DFT results

When Bi5Cu2O12 [C2/m] is calculated with r²SCAN+U, the resistivity × MFP, worst axis is 113 ×10⁻¹⁶ Ω m² and the transport spin polarization Pt is -100 %.

We ran r²SCAN+rVV10 on CdIn4As4Se [R3m] and found that its electron mass m* in the basal (ab) plane is 0.023 m0 and its me* along c is 0.034 m0.

When Rb4Y3ScS8 [R-3m] is calculated with r2SCAN meta-GGA, the r2SCAN gap without SOC is 2.45 eV.

We ran r2SCAN meta-GGA on Sr2Pd4ZnAs3 [P-4m2] and found that its unscreened free-carrier plasma energy ħω_p is 4.02 eV, its smallest principal value of unscreened ħω_p is 3.06 eV, its position of the lowest plasmon resonance is 13.11 eV, its localised surface plasmon Q factor (−ε1/ε2) for 633 nm light is 0.51, its percentage of solar radiation absorbed by an opaque slab is 43 % and its visible light transmittance of a 10 nm film is 45 %.

We ran r²SCAN+rVV10 on La2Fe3 [P-3m1] and found that its maximum sphere-projected spin moment is 2.63 Bohr magnetons.

We ran r2SCAN meta-GGA on NbNiPd6 [Fmmm] and found that its elastic tensor component C44 is 100 GPa, its elastic tensor component C55 is 43.8 GPa and its elastic tensor component C66 is 103 GPa.

We ran r2SCAN meta-GGA on Y3ScS6 [P21/m] and found that its formation enthalpy is -2.35 eV per atom.

We ran r2SCAN meta-GGA on V2Ni5Ru [Pbam] and found that its minimum V–Ni interatomic distance is 2.47 Å, its closest Ni–Ni contact distance is 2.48 Å and its minimum V–Ru interatomic distance is 2.49 Å.

We ran r²SCAN+rVV10 on Pu3TeCl7 [P3m1] and found that its volume per atom is 34.5 Å3/atom.

When BaAu3As3 [Pm-3n] is calculated with r²SCAN+rVV10, the average Bader volume of Ba is 30.4 Å3, the average Bader volume of Au is 26.5 Å3 and the average Bader volume of As is 22.5 Å3.

When ZrNb2Ga [Cmcm] is calculated with r2SCAN meta-GGA, the average net Bader charge per Zr atom is 1.30 e, the average net Bader charge per Nb atom is 0.10 e and the average net Bader charge per Ga atom is -1.50 e.

We ran r2SCAN meta-GGA on BaPbCr2O8 [C2/m] and found that its me* is 2.20 m0.

We ran r2SCAN meta-GGA on RuIrPdPt [P4mm] and found that its Fermi-level density of states is 0.88 per eV per atom.

We ran r²SCAN+U on RbAg2FeF8 [P-1] and found that its energy above the convex hull is 69 meV/atom and its volumetric mass density is 4.46 g/cm^3.

We ran r2SCAN meta-GGA on Y10Ga3Bi3 [P-62m] and found that its average net Bader charge per Y atom is 1.32 e, its average net Bader charge per Ga atom is -2.32 e and its average net Bader charge per Bi atom is -2.00 e.

When CaCu4Ga [P-6m2] is calculated with r2SCAN meta-GGA, the closest Cu–Cu contact distance is 2.48 Å, the minimum Cu–Ga interatomic distance is 2.50 Å and the minimum Ca–Cu interatomic distance is 2.97 Å.

When Ca2Pd4AlSn3 [P-4m2] is calculated with r2SCAN meta-GGA, the calculated VBM–CBM gap is 0.00 eV.

When C17H11N5O2 [P-1] is calculated with r²SCAN+rVV10, the formation enthalpy is 0.05 eV per atom.

When wurtzite-derived magnesium germanium nitride is calculated with r2SCAN meta-GGA, the germanium 4s occupation number per atom is 1.0, the occupied Ge 4s band centre relative to the VBM is -10.24 eV, the germanium 4p occupation number per atom is 1.2, the occupied Ge 4p band centre relative to the VBM is -3.80 eV, the nitrogen 2p occupation number per atom is 4.6 and the occupied N 2p band centre relative to the VBM is -2.20 eV.

We ran HSE06 hybrid DFT on C16H11N3 [P-1] and found that its calculated VBM–CBM gap is 2.51 eV.

When Al5O8 [P6_3mc] is calculated with r2SCAN meta-GGA, the Js is 0.098 T and the Fermi-level spin polarization is -100 %.

When ScMg2Au [P4mm] is calculated with r2SCAN meta-GGA, the volume-normalised absorption cross-section of a small spherical particle in water over 400–700 nm is 18 μm²/μm³ and the volume-normalised absorption cross-section of a small spherical particle in water over 700–1350 nm is 4.6 μm²/μm³.

We ran r2SCAN meta-GGA on Ca2AlMoO5 [Cc] and found that its Néel temperature TN is 340 K, its TMF is 696 K, its asymptotic Curie temperature is -674 K, its magnon bandwidth is 140 meV, its speed of the fastest magnons is 61 km s⁻¹ and its spin-wave velocity along the slowest direction is 6.8 km s⁻¹.

We ran r²SCAN+U on Ba2Cu(AsO4)2 [P-1] and found that its average net Bader charge per Ba atom is 1.67 e, its average net Bader charge per Cu atom is 1.20 e, its average net Bader charge per As atom is 2.78 e and its average net Bader charge per O atom is -1.26 e.